First-principles data

- gas-phase reaction [BH2(OMe)]2 → 2 BH2(OMe): CCSD(T)//PBE0-D3(BJ) (remark: not checked against measurements) ΔH_diss(298 K) 46.6 kJ/mol
- gaseous Hf(NMe2)3(OH), name: tris(dimethylamido)(hydroxo)hafnium: B2GP-PLYP-D3(BJ)//ωB97X-D3(BJ) (remark: not checked against measurements; more diffuse functions might bind the anion more; the ion is at best metastable) EA_ad -0.64 eV, vertical electron detachment energy of the anion 0.22 eV
- AlI₃ adsorbed on θ-CuAl₂(001) with Al termination: detailed balance with unit sticking on rev-vdW-DF2 (remark: this method missed its lab check on binding energies; some starts fell apart, so it may be short-lived) log10 of the rate constant for desorption in s⁻¹ at 200 °C -5.3, log10 of the rate constant for desorption in s⁻¹ at 300 °C -1.5, log10 of the rate constant for desorption in s⁻¹ at 400 °C 1.2
- amorphous HfO₂ layer between (001)-oriented Ti₃AlC electrodes, O atom (bonded to 3 Hf at 2.13 to 2.25 Å and 1 Ti at 2.31 Å; 2.4 Å into the amorphous HfO2 from the electrode's outer plane) in a stack: LAK ΔSCF on r2SCAN geometries (remark: atoms' shifts narrowly missed their lab check; one small model of the interface; the stack's own moments are left out; the shift's zero is unsure by a few tenths of an eV) O 1s core-level shift with respect to the mean binding energy in a-HfO₂ 3–5.5 Å from the metal -0.11 eV